Computed values

When an O atom (of a hydroxyl; neighbours Ga at 2.11 Å (which has 6 O), In at 2.18 Å (6 O), In at 2.51 Å (6 O); H at 1.008 Å; 1.01 Å from the defect) at interstitial H (charge +1; as a hydroxyl; nearest metals Ga at 2.5 Å, In at 2.5 Å, In at 2.6 Å, Ga at 2.7 Å and In at 2.8 Å) in amorphous In-Ga-Zn oxide (In:Ga:Zn = 4:2:3) (1 eV broadening, energy scale calibrated to ZnO's measured peak) is calculated with r²SCAN with a full core hole (remark: not checked against measurements; a learned potential made the glass), the O K-edge absorption cross section at the 1st of 2 peaks is 0.66 Mb and the cross section at the 2nd of 2 maxima in the O K-edge NEXAFS is 1.54 Mb.
When an O atom (neighbours Zn at 1.85 Å (which has 4 O), Zn at 1.92 Å (5 O), Zn at 2.07 Å (4 O), In at 2.13 Å (5 O)) in a-InGaZnO4 (cooling rate 3 K/ps) (quenched structure 6, no defects, broadening of 1 eV, energy axis shifted so the ZnO peak matches experiment) is calculated with r²SCAN with half a core hole (remark: not checked against measurements; a learned potential made the glass), the O K-edge absorption cross section at the 1st of 2 peaks is 0.89 Mb and the cross section at the 2nd of 2 maxima in the O K-edge NEXAFS is 0.94 Mb.
When an O atom (neighbours Ga at 1.84 Å (which has 5 O), Ga at 1.88 Å (4 O), Zn at 1.96 Å (4 O)) in amorphous Ga-Zn oxide (Ga:Zn = 1:1) (defect-free, quenched sample 3, 1 eV broadening, energy scale calibrated to ZnO's measured peak) is calculated with LAK with a full core hole on r²SCAN geometries (remark: not checked against measurements; a learned potential made the glass), the O K-edge absorption cross section at the 1st of 4 peaks is 0.68 Mb, the cross section at the 2nd of 4 maxima in the O K-edge NEXAFS is 0.91 Mb, the σ_abs at the 3rd of 4 O K-edge peaks is 0.73 Mb and the oxygen K-edge X-ray absorption cross section at peak 4 of 4 is 0.36 Mb.
When an O atom (neighbours Ga at 1.92 Å (which has 4 O), Ga at 1.93 Å (6 O), In at 2.23 Å (4 O), In at 2.62 Å (7 O); 2.34 Å from the defect) at an O vacancy (charge 0; the missing O was bonded to 2 In and 1 Ga; nearest metals In at 1.5 Å, In at 1.8 Å, Ga at 1.9 Å, Ga at 3.5 Å and In at 3.6 Å) in amorphous indium gallium oxide with an atomic In:Ga ratio of 2:1 (convolved with a 1 eV broadening function, energies calibrated on the observed peak of ZnO) is calculated with r²SCAN with a full core hole (remark: not checked against measurements; a learned potential made the glass), the O K-edge absorption cross section at the 1st of 3 peaks is 0.98 Mb, the cross section at the 2nd of 3 maxima in the O K-edge NEXAFS is 0.94 Mb and the σ_abs at the 3rd of 3 O K-edge peaks is 0.46 Mb.
We ran LAK with a full core hole on r²SCAN geometries on an O atom (of a hydroxyl; neighbours Ga at 1.91 Å (which has 5 O), Ga at 2.07 Å (5 O), In at 2.31 Å (6 O); H at 1.003 Å; 1.0 Å from the defect) at interstitial H (charge +1; as a hydroxyl; nearest metals Ga at 2.3 Å, Ga at 2.5 Å, Ga at 2.6 Å, In at 2.8 Å and In at 2.9 Å) in amorphous indium gallium oxide with an atomic In:Ga ratio of 1:2 (convolved with a 1 eV broadening function, energies calibrated on the observed peak of ZnO) (remark: not checked against measurements; a learned potential made the glass) and found that its O K-edge absorption cross section at the 1st of 2 peaks is 1.49 Mb and its cross section at the 2nd of 2 maxima in the O K-edge NEXAFS is 1.18 Mb.
When an O atom (neighbours Ga at 1.88 Å (which has 4 O), Ga at 1.91 Å (4 O), In at 2.14 Å (5 O)) in amorphous indium gallium oxide with an atomic In:Ga ratio of 1:5 (quenched structure 8, no defects, broadening of 1 eV, energy axis shifted so the ZnO peak matches experiment) is calculated with r²SCAN with half a core hole (remark: not checked against measurements; a learned potential made the glass), the O K-edge absorption cross section at the 1st of 2 peaks is 1.20 Mb and the cross section at the 2nd of 2 maxima in the O K-edge NEXAFS is 1.16 Mb.
We ran r²SCAN with a full core hole on an O atom (neighbours Zn at 1.95 Å (which has 4 O), Zn at 1.97 Å (4 O), Zn at 1.98 Å (4 O), Zn at 1.99 Å (4 O)) in amorphous gallium zinc oxide with an atomic Ga:Zn ratio of 1:5 (quenched structure 4, no defects, broadening of 1 eV, energy axis shifted so the ZnO peak matches experiment) (remark: not checked against measurements; a learned potential made the glass) and found that its O K-edge absorption cross section at the 1st of 3 peaks is 1.01 Mb, its cross section at the 2nd of 3 maxima in the O K-edge NEXAFS is 0.42 Mb and its σ_abs at the 3rd of 3 O K-edge peaks is 0.43 Mb.
We ran LAK with a full core hole on r²SCAN geometries on an O atom (of a hydroxyl; neighbours Ga at 1.99 Å (which has 5 O), In at 2.25 Å (6 O), In at 2.28 Å (6 O); H at 1.008 Å; 1.01 Å from the defect) at interstitial H (charge +1; as a hydroxyl; nearest metals In at 2.6 Å, In at 2.6 Å, Ga at 2.6 Å, Ga at 2.7 Å and In at 3.0 Å) in amorphous In-Ga-Zn-O (In:Ga:Zn = 3:2:1) (convolved with a 1 eV broadening function, energies calibrated on the observed peak of ZnO) (remark: not checked against measurements; a learned potential made the glass) and found that its O K-edge absorption cross section at the 1st of 2 peaks is 0.80 Mb and its cross section at the 2nd of 2 maxima in the O K-edge NEXAFS is 1.10 Mb.
We ran LAK with a full core hole on r²SCAN geometries on an O atom (neighbours Ga at 1.91 Å (which has 4 O), In at 2.15 Å (6 O), In at 2.18 Å (6 O), In at 2.41 Å (6 O)) in amorphous In-Ga-Zn-O (In:Ga:Zn = 1:4:1) (quenched structure 4, no defects, broadening of 1 eV, energy axis shifted so the ZnO peak matches experiment) (remark: not checked against measurements; a learned potential made the glass) and found that its O K-edge absorption cross section at the 1st of 2 peaks is 1.36 Mb and its cross section at the 2nd of 2 maxima in the O K-edge NEXAFS is 0.97 Mb.
When an O atom (neighbours Zn at 1.88 Å (which has 3 O), Zn at 1.99 Å (4 O), In at 2.22 Å (5 O), In at 2.39 Å (6 O); 2.98 Å from the defect) at an O vacancy (charge +2; the missing O was bonded to 1 Ga and 2 Zn; nearest metals Zn at 2.1 Å, Zn at 2.3 Å, Ga at 2.9 Å, Zn at 3.1 Å and Zn at 3.2 Å) in amorphous In-Ga-Zn-O (In:Ga:Zn = 1:1:4) (convolved with a 1 eV broadening function, energies calibrated on the observed peak of ZnO) is calculated with LAK with a full core hole on r²SCAN geometries (remark: not checked against measurements; a learned potential made the glass), the O K-edge absorption cross section at the 1st of 3 peaks is 1.07 Mb, the cross section at the 2nd of 3 maxima in the O K-edge NEXAFS is 0.73 Mb and the σ_abs at the 3rd of 3 O K-edge peaks is 0.36 Mb.
When an O atom (of a hydroxyl; neighbours Zn at 1.99 Å (which has 4 O), In at 2.27 Å (6 O), In at 2.36 Å (6 O); H at 0.967 Å; 0.97 Å from the defect) at interstitial H (charge +1; as a hydroxyl; nearest metals Zn at 2.4 Å, In at 2.6 Å, In at 2.7 Å, Zn at 2.9 Å and Zn at 3.0 Å) in amorphous In-Ga-Zn-O (In:Ga:Zn = 1:1:2) (convolved with a 1 eV broadening function, energies calibrated on the observed peak of ZnO) is calculated with r²SCAN with a full core hole (remark: not checked against measurements; a learned potential made the glass), the O K-edge absorption cross section at the 1st of 3 peaks is 1.34 Mb, the cross section at the 2nd of 3 maxima in the O K-edge NEXAFS is 0.81 Mb and the σ_abs at the 3rd of 3 O K-edge peaks is 0.74 Mb.
We ran r²SCAN with a full core hole on an O atom (neighbours Ga at 1.88 Å (which has 5 O), In at 2.19 Å (6 O), In at 2.22 Å (6 O), In at 2.29 Å (6 O)) in amorphous In-Ga-Zn-O (In:Ga:Zn = 2:1:3) (quenched structure 5, no defects, broadening of 1 eV, energy axis shifted so the ZnO peak matches experiment) (remark: not checked against measurements; a learned potential made the glass) and found that its O K-edge absorption cross section at the 1st of 2 peaks is 1.19 Mb and its cross section at the 2nd of 2 maxima in the O K-edge NEXAFS is 0.87 Mb.
We ran r²SCAN with a full core hole on an O atom (of a hydroxyl; neighbours Zn at 2.06 Å (which has 4 O), Zn at 2.15 Å (4 O), In at 2.25 Å (6 O); H at 0.973 Å; 0.97 Å from the defect) at interstitial H (charge +1; as a hydroxyl; nearest metals Zn at 2.4 Å, Zn at 2.5 Å, In at 2.6 Å, Ga at 2.6 Å and Ga at 2.8 Å) in amorphous In-Ga-Zn-O (In:Ga:Zn = 4:1:1) (convolved with a 1 eV broadening function, energies calibrated on the observed peak of ZnO) (remark: not checked against measurements; a learned potential made the glass) and found that its O K-edge absorption cross section at the 1st of 2 peaks is 1.60 Mb and its cross section at the 2nd of 2 maxima in the O K-edge NEXAFS is 1.10 Mb.
We ran LAK with a full core hole on r²SCAN geometries on an O atom (neighbours Zn at 1.98 Å (which has 4 O), Zn at 2.02 Å (5 O), Ga at 2.03 Å (5 O), In at 2.07 Å (4 O)) in amorphous In-Ga-Zn-O (In:Ga:Zn = 1:3:2) (quenched structure 7, no defects, broadening of 1 eV, energy axis shifted so the ZnO peak matches experiment) (remark: not checked against measurements; a learned potential made the glass) and found that its O K-edge absorption cross section at the 1st of 3 peaks is 0.95 Mb, its cross section at the 2nd of 3 maxima in the O K-edge NEXAFS is 0.69 Mb and its σ_abs at the 3rd of 3 O K-edge peaks is 0.61 Mb.
When an O atom (neighbours Zn at 2.03 Å (which has 5 O), Zn at 2.06 Å (5 O), In at 2.08 Å (5 O), In at 2.32 Å (5 O)) in amorphous In-Ga-Zn-O (In:Ga:Zn = 5:1:3) (quenched structure 6, no defects, broadening of 1 eV, energy axis shifted so the ZnO peak matches experiment) is calculated with r²SCAN with half a core hole (remark: not checked against measurements; a learned potential made the glass), the O K-edge absorption cross section at the 1st of 5 peaks is 0.99 Mb, the cross section at the 2nd of 5 maxima in the O K-edge NEXAFS is 0.79 Mb, the σ_abs at the 3rd of 5 O K-edge peaks is 0.88 Mb, the oxygen K-edge X-ray absorption cross section at peak 4 of 5 is 0.54 Mb and the oxygen K-edge X-ray absorption cross section at peak 5 of 5 is 0.53 Mb.
We ran LAK with a full core hole on r²SCAN geometries on an O atom (neighbours In at 2.12 Å (which has 6 O), In at 2.15 Å (6 O), In at 2.15 Å (6 O), In at 2.49 Å (6 O)) in amorphous In-Ga-Zn-O (In:Ga:Zn = 10:1:1) (quenched structure 6, no defects, broadening of 1 eV, energy axis shifted so the ZnO peak matches experiment) (remark: not checked against measurements; a learned potential made the glass) and found that its O K-edge absorption cross section at the 1st of 2 peaks is 0.80 Mb and its cross section at the 2nd of 2 maxima in the O K-edge NEXAFS is 0.79 Mb.
We ran r²SCAN with a full core hole on an O atom (of a hydroxyl; neighbours Zn at 2.13 Å (which has 4 O), In at 2.24 Å (6 O), In at 2.40 Å (5 O); H at 0.990 Å; 0.99 Å from the defect) at interstitial H (charge +1; as a hydroxyl; nearest metals Zn at 2.2 Å, In at 2.6 Å, In at 2.7 Å, In at 2.7 Å and In at 2.9 Å) in amorphous indium zinc oxide with an atomic In:Zn ratio of 1:1 (convolved with a 1 eV broadening function, energies calibrated on the observed peak of ZnO) (remark: not checked against measurements; a learned potential made the glass) and found that its O K-edge absorption cross section at the 1st of 2 peaks is 0.90 Mb and its cross section at the 2nd of 2 maxima in the O K-edge NEXAFS is 1.24 Mb.
We ran r²SCAN with half a core hole on an O atom (of a hydroxyl; neighbours Zn at 2.08 Å (which has 5 O), In at 2.23 Å (6 O), In at 2.28 Å (7 O); H at 0.973 Å; 0.97 Å from the defect) at interstitial H (charge +1; as a hydroxyl; nearest metals Zn at 2.5 Å, In at 2.7 Å, Zn at 2.7 Å, In at 2.8 Å and Ga at 3.1 Å) in amorphous In-Ga-Zn-O (In:Ga:Zn = 2:3:1) (convolved with a 1 eV broadening function, energies calibrated on the observed peak of ZnO) (remark: not checked against measurements; a learned potential made the glass; includes a lasting rearrangement of the glass) and found that its O K-edge absorption cross section at the 1st of 2 peaks is 0.58 Mb and its cross section at the 2nd of 2 maxima in the O K-edge NEXAFS is 1.35 Mb.
When an O atom (neighbours In at 2.09 Å (which has 6 O), In at 2.12 Å (6 O), In at 2.15 Å (6 O)) in amorphous In-Ga-Zn-O (In:Ga:Zn = 3:1:1) (quenched structure 5, no defects, broadening of 1 eV, energy axis shifted so the ZnO peak matches experiment) is calculated with LAK with a full core hole on r²SCAN geometries (remark: not checked against measurements; a learned potential made the glass), the O K-edge absorption cross section at the 1st of 2 peaks is 1.04 Mb and the cross section at the 2nd of 2 maxima in the O K-edge NEXAFS is 0.89 Mb.
We ran LAK with a full core hole on r²SCAN geometries on an O atom (neighbours Zn at 1.90 Å (which has 4 O), In at 2.18 Å (5 O), In at 2.22 Å (6 O), In at 2.40 Å (6 O)) in amorphous indium zinc oxide with an atomic In:Zn ratio of 2:1 (quenched structure 7, no defects, broadening of 1 eV, energy axis shifted so the ZnO peak matches experiment) (remark: not checked against measurements; a learned potential made the glass) and found that its O K-edge absorption cross section at the 1st of 4 peaks is 0.97 Mb, its cross section at the 2nd of 4 maxima in the O K-edge NEXAFS is 0.83 Mb, its σ_abs at the 3rd of 4 O K-edge peaks is 0.44 Mb and its oxygen K-edge X-ray absorption cross section at peak 4 of 4 is 0.35 Mb.
We ran r²SCAN with a full core hole on an O atom (neighbours In at 2.01 Å (which has 6 O), In at 2.05 Å (6 O), In at 2.11 Å (6 O)) in amorphous In2O3 (defect-free, quenched sample 7, 1 eV broadening, energy scale calibrated to ZnO's measured peak) (remark: not checked against measurements; a learned potential made the glass) and found that its O K-edge absorption cross section at the 1st of 4 peaks is 0.89 Mb, its cross section at the 2nd of 4 maxima in the O K-edge NEXAFS is 0.71 Mb, its σ_abs at the 3rd of 4 O K-edge peaks is 0.87 Mb and its oxygen K-edge X-ray absorption cross section at peak 4 of 4 is 0.36 Mb.
When an O atom (neighbours In at 2.09 Å (which has 6 O), In at 2.09 Å (6 O), In at 2.13 Å (6 O)) in amorphous indium zinc oxide with an atomic In:Zn ratio of 5:1 (quenched structure 1, no defects, broadening of 1 eV, energy axis shifted so the ZnO peak matches experiment) is calculated with LAK with a full core hole on r²SCAN geometries (remark: not checked against measurements; a learned potential made the glass), the O K-edge absorption cross section at the 1st of 2 peaks is 0.89 Mb and the cross section at the 2nd of 2 maxima in the O K-edge NEXAFS is 0.85 Mb.
When an O atom (neighbours Ga at 1.86 Å (which has 5 O), Ga at 1.88 Å (5 O), Zn at 2.10 Å (4 O), In at 2.14 Å (6 O)) in amorphous In-Ga-Zn-O (In:Ga:Zn = 2:1:1) (quenched structure 8, no defects, broadening of 1 eV, energy axis shifted so the ZnO peak matches experiment) is calculated with r²SCAN with half a core hole (remark: not checked against measurements; a learned potential made the glass), the O K-edge XAS cross section at the maximum of the sole peak is 1.40 Mb.
We ran r²SCAN with half a core hole on an O atom (neighbours Ga at 1.83 Å (which has 4 O), Ga at 1.96 Å (5 O), Ga at 1.97 Å (5 O)) in amorphous gallium zinc oxide with an atomic Ga:Zn ratio of 5:1 (quenched structure 7, no defects, broadening of 1 eV, energy axis shifted so the ZnO peak matches experiment) (remark: not checked against measurements; a learned potential made the glass) and found that its O K-edge absorption cross section at the 1st of 3 peaks is 1.07 Mb, its cross section at the 2nd of 3 maxima in the O K-edge NEXAFS is 1.02 Mb and its σ_abs at the 3rd of 3 O K-edge peaks is 0.56 Mb.
When an O atom (of a hydroxyl; neighbours Ga at 1.85 Å (which has 4 O), Zn at 2.00 Å (4 O), Zn at 2.32 Å (5 O); H at 1.002 Å; 1.0 Å from the defect) at interstitial H (charge +1; as a hydroxyl; nearest metals Zn at 2.2 Å, Ga at 2.5 Å, Zn at 2.5 Å, Zn at 2.9 Å and Ga at 3.0 Å) in amorphous Ga-Zn oxide (Ga:Zn = 1:2) (1 eV broadening, energy scale calibrated to ZnO's measured peak) is calculated with LAK with a full core hole on r²SCAN geometries (remark: not checked against measurements; a learned potential made the glass), the O K-edge absorption cross section at the 1st of 2 peaks is 1.46 Mb and the cross section at the 2nd of 2 maxima in the O K-edge NEXAFS is 0.47 Mb.
When an O atom (neighbours Ga at 1.91 Å (which has 4 O), Ga at 1.92 Å (4 O), In at 2.28 Å (5 O), In at 2.38 Å (6 O)) in amorphous In-Ga-Zn oxide (In:Ga:Zn = 1:2:1) (defect-free, quenched sample 5, 1 eV broadening, energy scale calibrated to ZnO's measured peak) is calculated with LAK with a full core hole on r²SCAN geometries (remark: not checked against measurements; a learned potential made the glass), the O K-edge absorption cross section at the 1st of 4 peaks is 1.09 Mb, the cross section at the 2nd of 4 maxima in the O K-edge NEXAFS is 0.85 Mb, the σ_abs at the 3rd of 4 O K-edge peaks is 0.37 Mb and the oxygen K-edge X-ray absorption cross section at peak 4 of 4 is 0.39 Mb.
When an O atom (neighbours Ga at 1.86 Å (which has 4 O), Ga at 2.09 Å (6 O), In at 2.19 Å (6 O), In at 2.40 Å (6 O)) in amorphous indium gallium oxide with an atomic In:Ga ratio of 3:1 (1 eV broadening applied, energies calibrated with the experimental ZnO peak, for defect-free quenched realization 6 after reorganising to a lower-energy structure) is calculated with r²SCAN with half a core hole (remark: not checked against measurements; a learned potential made the glass), the O K-edge absorption cross section at the 1st of 5 peaks is 0.73 Mb, the cross section at the 2nd of 5 maxima in the O K-edge NEXAFS is 0.90 Mb, the σ_abs at the 3rd of 5 O K-edge peaks is 1.28 Mb, the oxygen K-edge X-ray absorption cross section at peak 4 of 5 is 0.75 Mb and the oxygen K-edge X-ray absorption cross section at peak 5 of 5 is 0.43 Mb.
When an O atom (neighbours Zn at 1.97 Å (which has 4 O), Zn at 2.04 Å (4 O), In at 2.09 Å (5 O), In at 2.33 Å (6 O); 2.45 Å from the defect) at an O vacancy (charge 0; the missing O was bonded to 1 Ga and 3 Zn; nearest metals Ga at 1.4 Å, Zn at 1.7 Å, Zn at 1.8 Å, Zn at 2.5 Å and Zn at 3.5 Å) in amorphous In-Ga-Zn oxide (In:Ga:Zn = 1:3:6) (1 eV broadening, energy scale calibrated to ZnO's measured peak) is calculated with r²SCAN with a full core hole (remark: not checked against measurements; a learned potential made the glass), the O K-edge absorption cross section at the 1st of 3 peaks is 1.15 Mb, the cross section at the 2nd of 3 maxima in the O K-edge NEXAFS is 0.66 Mb and the σ_abs at the 3rd of 3 O K-edge peaks is 0.64 Mb.
We ran LAK with a full core hole on r²SCAN geometries on an O atom (neighbours In at 2.11 Å (which has 5 O), In at 2.14 Å (6 O), In at 2.14 Å (6 O), In at 2.27 Å (5 O)) in amorphous indium zinc oxide with an atomic In:Zn ratio of 1:2 (quenched structure 2, no defects, broadening of 1 eV, energy axis shifted so the ZnO peak matches experiment) (remark: not checked against measurements; a learned potential made the glass) and found that its O K-edge absorption cross section at the 1st of 2 peaks is 1.17 Mb and its cross section at the 2nd of 2 maxima in the O K-edge NEXAFS is 0.71 Mb.